With r2SCAN+rVV10, we obtain for the (101) surface of orthorhombic NiS2 (nickel disulfide) (space group Pnnm) a valence band maximum below the vacuum level of 5.13 eV.

With r2SCAN meta-GGA, we obtain for the (001) surface of triclinic GeSe2S (space group P-1) a valence band maximum below the vacuum level of 5.91 eV.

Calculations on the (10-2) surface of monoclinic SnGaInO5 (space group P2/m) with r2SCAN meta-GGA yield a valence band maximum below the vacuum level of 7.42 eV.

With r2SCAN+U, we obtain for the (10-1) surface of Mn5SiO12 (space group C2/m) a valence band maximum below the vacuum level of 7.42 eV.